Calculated properties

formula & space group & theory & result \\
\hline
Sr2ScO3Cl & P4/nmm & DFT (PBEsol) & hole mass (harmonic mean over directions) 1.689 m_e; shear modulus (Hill average) 45.99 GPa; Young's modulus (Hill average) 116.0 GPa; elastic constant C11 157.8 GPa; elastic constant C12 70.54 GPa \\
Hf2PtSe10Sn2 & Cm & rVV10 & hole mass (harmonic mean over directions) 0.344 m_e; shear modulus (Hill average) 16.35 GPa; Young's modulus (Hill average) 42.33 GPa; Poisson's ratio (Hill average) 0.295 \\